[transition-state theory on rev-vdW-DF2//r²SCAN+rVV10 (no better than guessing on published processes)] clean W(110) vs. a-Si3N4 bearing 4.3 NH2/nm² and 4.3 NH/nm², initial uptake of HfCl4 after the inhibitor 1,2,4-triazole (100 Pa; a full layer wherever it stays), precursor at 10 Pa (remark: this method missed its lab check on sticking probabilities; first steps on ideal surfaces, not a film's selectivity; one patch of a glass that a learned potential made; the limits are for a further step that takes 1 s or no time; the slab has a lower form; this approach missed its lab check on selectivity; uptake on Si3N4 may be too high; uptake on W(110) may be too high): lower limit of log_10[R_uptake(W(110))/R_uptake(Si3N4)] at 350 °C = -3.1, upper end of the range of log10(rate on W(110) / rate on Si3N4) for uptake at 350 °C = 0.0